First-principles data

AM05 gives TiSnSi8C10 in Pm (remark: doubtful: it includes the strain energy of another functional's geometry) a formation energy referenced to the R3m phases of SnSi4C5 and TiSi4C5 of -12.27 meV atom⁻¹.